Simulation summary

| Formula | Symmetry | expt. | Method | Result |
|---|---|---|---|---|
| cobalt hydroxyarsenate (Co₂(AsO₄)(OH)) | Pnnm | - | r2SCAN+U shifted to the HSE06 gap | static refractive index n(0) 1.77; high-frequency dielectric constant ε_∞ 3.13; 589 nm refractive index 1.80; birefringence in the long-wavelength limit 0.015; Δn at 589 nm 0.017; Abbe no. 35 |
| Mg2UO2(PO4)2 | C2/m | - | r2SCAN shifted to the HSE06 gap | static refractive index n(0) 1.75; high-frequency dielectric constant ε_∞ 3.05; 589 nm refractive index 1.78; birefringence in the long-wavelength limit 0.093; Δn at 589 nm 0.095; Abbe no. 31 |
| C30H38O6 | P-1 | - | r2SCAN+rVV10 shifted to the HSE06 gap | static refractive index n(0) 1.79; high-frequency dielectric constant ε_∞ 3.21; 589 nm refractive index 1.93; birefringence in the long-wavelength limit 0.545; Δn at 589 nm 0.831; energy at which direct absorption first reaches 1 per micrometre 2.82 eV |
| Li₈Sb₂Te | Immm | - | r2SCAN shifted to the HSE06 gap | static refractive index n(0) 2.71; high-frequency dielectric constant ε_∞ 7.35; 589 nm refractive index 3.08; birefringence in the long-wavelength limit 0.071; Δn at 589 nm 0.209; energy at which direct absorption first reaches 1 per micrometre 2.22 eV |
| CsAgCaBr4 | P21/m | - | r2SCAN+rVV10 shifted to the HSE06 gap | static refractive index n(0) 1.81; high-frequency dielectric constant ε_∞ 3.28; 589 nm refractive index 1.85; birefringence in the long-wavelength limit 0.044; Δn at 589 nm 0.047; Abbe no. 31 |
| RbK3Ag2Bi2 | Pm | - | r2SCAN shifted to the HSE06 gap + SOC | static refractive index n(0) 2.88; high-frequency dielectric constant ε_∞ 8.32; 589 nm refractive index 3.72; birefringence in the long-wavelength limit 0.615; Δn at 589 nm 1.631; energy at which direct absorption first reaches 1 per micrometre 1.46 eV |
| PaRb₂F₆ | P4₂/mnm | - | r2SCAN shifted to the HSE06 gap | static refractive index n(0) 1.40; high-frequency dielectric constant ε_∞ 1.96; 589 nm refractive index 1.41; birefringence in the long-wavelength limit 0.013; Δn at 589 nm 0.013; Abbe no. 65 |
| HoTlGeBr₆ | P312 | - | r2SCAN+rVV10 shifted to the HSE06 gap | static refractive index n(0) 2.07; high-frequency dielectric constant ε_∞ 4.29; 589 nm refractive index 2.16; birefringence in the long-wavelength limit 0.030; Δn at 589 nm 0.038; Abbe no. 16 |
| C₁₃H₁₂BrCl₂NO₅ | P1̄ | - | r2SCAN+rVV10 shifted to the HSE06 gap | static refractive index n(0) 1.77; high-frequency dielectric constant ε_∞ 3.13; 589 nm refractive index 1.82; birefringence in the long-wavelength limit 0.314; Δn at 589 nm 0.368; Abbe no. 18 |
| Cu₂MgP₄ | Fddd | - | r2SCAN shifted to the HSE06 gap | static refractive index n(0) 3.61; high-frequency dielectric constant ε_∞ 13.0; 589 nm refractive index 4.39; birefringence in the long-wavelength limit 0.159; Δn at 589 nm 0.387; energy at which direct absorption first reaches 1 per micrometre 1.06 eV |
| Al₂Rb₃P₃ | P2₁/m | - | r2SCAN+rVV10 shifted to the HSE06 gap | static refractive index n(0) 2.43; high-frequency dielectric constant ε_∞ 5.92; 589 nm refractive index 2.66; birefringence in the long-wavelength limit 0.141; Δn at 589 nm 0.200; energy at which direct absorption first reaches 1 per micrometre 2.50 eV |
| YPoBr | Pmmn | - | r2SCAN shifted to the HSE06 gap + SOC | static refractive index n(0) 2.58; high-frequency dielectric constant ε_∞ 6.67; 589 nm refractive index 3.30; birefringence in the long-wavelength limit 0.499; Δn at 589 nm 1.205; energy at which direct absorption first reaches 1 per micrometre 1.93 eV |
| PtPrF₇ | P2₁/c | - | r2SCAN shifted to the HSE06 gap | static refractive index n(0) 1.60; high-frequency dielectric constant ε_∞ 2.57; 589 nm refractive index 1.62; birefringence in the long-wavelength limit 0.015; Δn at 589 nm 0.016; Abbe no. 49 |
| cadmium sulfite (CdSO₃) | R3̄ | - | r2SCAN shifted to the HSE06 gap | static refractive index n(0) 1.79; high-frequency dielectric constant ε_∞ 3.21; 589 nm refractive index 1.82; birefringence in the long-wavelength limit 0.002; Δn at 589 nm 0.002; Abbe no. 39 |
| Zn2TeSe | R3m | - | r2SCAN+rVV10 shifted to the HSE06 gap | static refractive index n(0) 2.62; high-frequency dielectric constant ε_∞ 6.87; 589 nm refractive index 2.84; birefringence in the long-wavelength limit 0.009; Δn at 589 nm 0.123; energy at which direct absorption first reaches 1 per micrometre 1.91 eV |
| PuAuKS₃ | Cmcm | - | r2SCAN+rVV10 shifted to the HSE06 gap | static refractive index n(0) 2.73; high-frequency dielectric constant ε_∞ 7.44; 589 nm refractive index 2.92; birefringence in the long-wavelength limit 0.708; Δn at 589 nm 0.884; energy at which direct absorption first reaches 1 per micrometre 1.59 eV |
| Sn₂ZnF₆ | P2₁/c | - | r2SCAN shifted to the HSE06 gap | static refractive index n(0) 1.64; high-frequency dielectric constant ε_∞ 2.68; 589 nm refractive index 1.67; birefringence in the long-wavelength limit 0.020; Δn at 589 nm 0.024; Abbe no. 28 |
| PaAc₃K₃S₈ | R3̄m | - | r2SCAN+rVV10 shifted to the HSE06 gap | static refractive index n(0) 2.02; high-frequency dielectric constant ε_∞ 4.09; 589 nm refractive index 2.12; birefringence in the long-wavelength limit 0.129; Δn at 589 nm 0.156; energy at which direct absorption first reaches 1 per micrometre 2.16 eV |
| BaSrZr2O6 | Cmmm | - | r2SCAN shifted to the HSE06 gap | static refractive index n(0) 2.01; high-frequency dielectric constant ε_∞ 4.03; 589 nm refractive index 2.05; birefringence in the long-wavelength limit 0.008; Δn at 589 nm 0.009; Abbe no. 37 |
| KNd(SO₄)₂·H₂O | P2₁/c | refractive index 1.554 (single crystal, at 591 nm, least principal value, 298 K) | r2SCAN shifted to the HSE06 gap | static refractive index n(0) 1.60; high-frequency dielectric constant ε_∞ 2.57; 589 nm refractive index 1.61; birefringence in the long-wavelength limit 0.038; Δn at 589 nm 0.040; Abbe no. 73 |
| K4SnO4 | P-1 | - | r2SCAN shifted to the HSE06 gap | static refractive index n(0) 1.65; high-frequency dielectric constant ε_∞ 2.72; 589 nm refractive index 1.68; birefringence in the long-wavelength limit 0.023; Δn at 589 nm 0.025; Abbe no. 27 |
| VTaO₄ | P2₁/c | - | r2SCAN+U shifted to the HSE06 gap | static refractive index n(0) 2.23; high-frequency dielectric constant ε_∞ 4.96; 589 nm refractive index 2.32; birefringence in the long-wavelength limit 0.093; Δn at 589 nm 0.099; energy at which direct absorption first reaches 1 per micrometre 2.72 eV |
| anti-litharge copper iodide | - | CuI (F-43m): electronic permittivity 5.5 (optical dielectric constant); CuI (cubic, F-43m): refractive index 2.346 (at 589 nm) | r2SCAN+rVV10 shifted to the HSE06 gap | static refractive index n(0) 2.32; high-frequency dielectric constant ε_∞ 5.40; 589 nm refractive index 2.43; birefringence in the long-wavelength limit 0.028; Δn at 589 nm 0.031; Abbe no. 16 |
| HfCs₂Cl₂F₄ | C2/m | - | r2SCAN+rVV10 shifted to the HSE06 gap | static refractive index n(0) 1.60; high-frequency dielectric constant ε_∞ 2.56; 589 nm refractive index 1.61; birefringence in the long-wavelength limit 0.070; Δn at 589 nm 0.076; Abbe no. 60 |
| Rb₃Ge₂TaO₈ | P3̄m1 | - | r2SCAN shifted to the HSE06 gap | static refractive index n(0) 1.76; high-frequency dielectric constant ε_∞ 3.08; 589 nm refractive index 1.78; birefringence in the long-wavelength limit 0.003; Δn at 589 nm 0.004; Abbe no. 41 |
| CoBiRbCl₆ | C2 | - | r2SCAN+U+rVV10 shifted to the HSE06 gap | static refractive index n(0) 1.81; high-frequency dielectric constant ε_∞ 3.28; 589 nm refractive index 1.86; birefringence in the long-wavelength limit 0.054; Δn at 589 nm 0.062; Abbe no. 25 |
| SrCuZn(PO4)2 | P-1 | - | r2SCAN shifted to the HSE06 gap | static refractive index n(0) 1.69; high-frequency dielectric constant ε_∞ 2.87; 589 nm refractive index 1.71; birefringence in the long-wavelength limit 0.064; Δn at 589 nm 0.071; Abbe no. 56 |
| InCa₃Sb₃ | Pnma | - | r2SCAN+rVV10 shifted to the HSE06 gap | static refractive index n(0) 3.39; high-frequency dielectric constant ε_∞ 11.5; 589 nm refractive index 4.36; birefringence in the long-wavelength limit 0.146; Δn at 589 nm 0.337; energy at which direct absorption first reaches 1 per micrometre 1.20 eV |
| Cu3NbTe2S2 | Cmm2 | - | r2SCAN shifted to the HSE06 gap | static refractive index n(0) 2.85; high-frequency dielectric constant ε_∞ 8.11; 589 nm refractive index 3.30; birefringence in the long-wavelength limit 0.223; Δn at 589 nm 0.393; energy at which direct absorption first reaches 1 per micrometre 2.39 eV |
| MgCr₂P₂O₈ | P1̄ | - | r2SCAN+U shifted to the HSE06 gap | static refractive index n(0) 1.69; high-frequency dielectric constant ε_∞ 2.86; 589 nm refractive index 1.71; birefringence in the long-wavelength limit 0.035; Δn at 589 nm 0.037; Abbe no. 54 |
| Na₂Ni(CN)₄·3H₂O | P1̄ | - | r2SCAN+rVV10 shifted to the HSE06 gap | static refractive index n(0) 1.62; high-frequency dielectric constant ε_∞ 2.63; 589 nm refractive index 1.65; birefringence in the long-wavelength limit 0.190; Δn at 589 nm 0.191; Abbe no. 31 |
| GeHF5 | Cc | - | r2SCAN+rVV10 shifted to the HSE06 gap | static refractive index n(0) 1.37; high-frequency dielectric constant ε_∞ 1.87; 589 nm refractive index 1.37; birefringence in the long-wavelength limit 0.022; Δn at 589 nm 0.022; Abbe no. 94 |